InSnPBr (R3m) was studied in r2SCAN+rVV10 (remark: doubtful: it includes the strain energy of another functional's geometry), where its formation energy equals -0.3 eV per atom.
Within DFT (LDA), Au2GaAlO4 (P-3m1) (remark: doubtful: it includes the strain energy of another functional's geometry) is found to have a formation energy of -1.8 eV per atom.
Within DFT (LDA), SnWO5 (Pm) (remark: doubtful: it includes the strain energy of another functional's geometry) is found to have a formation energy of -2.1 eV per atom.
Within RPBE, LaBiAl₂O₆ (P4/mmm, #123) is found to have a formation energy of -2.5 eV per atom.
V2MnNi (P4/mmm) was studied in vdW-DF-cx, where its formation energy equals -0.2 eV per atom.
ZrWN₂ (P-6m2, #187) was studied in DFT-PBE, where its formation energy equals -0.8 eV per atom.
Within PET-OMat-S (machine-learned potential), MnFeCoNi₉ (P4mm, #99) is found to have a formation energy of -0.1 eV per atom.
Within DFT-PBEsol, PbZn₂SeTe₂ (Imm2, #44) is found to have a formation energy of -0.3 eV per atom.
Within DFT (LDA), cubic GeTe (Fm-3m) (remark: doubtful: it includes the strain energy of another functional's geometry) is found to have a formation energy of -0.1 eV per atom. When GeTe (R3m) is measured, the formation enthalpy is -33.5 kJ/mol.
Ga2PSb (P-4m2) was studied in MACE-MPA-0 (machine-learned potential), where its formation energy equals -0.2 eV per atom.
Within DFT (r2SCAN), CsInCl₃ (P6₃/mmc, #194) (remark: doubtful: it includes the strain energy of another functional's geometry) is found to have a formation energy of -1.5 eV per atom.
PdAu (R-3m, #166) was studied in DFT-PBE (remark: doubtful: it includes the strain energy of another functional's geometry), where its formation energy equals 0.0 eV per atom.
Within DFT-PBEsol, Al₃InGa₂N₆ (P3m1, #156) is found to have a formation energy of -0.9 eV per atom.
TaCo2Al (P4/mmm) was studied in BLYP (remark: doubtful: it includes the strain energy of another functional's geometry), where its formation energy equals -0.4 eV per atom.
Ru4SiGe3 (R3) was studied in r2SCAN+rVV10 (remark: doubtful: it includes the strain energy of another functional's geometry), where its formation energy equals -0.4 eV per atom.
Within DFT (LDA), Mn₂PI (P3m1, #156) (remark: doubtful: it includes the strain energy of another functional's geometry) is found to have a formation energy of 0.2 eV per atom.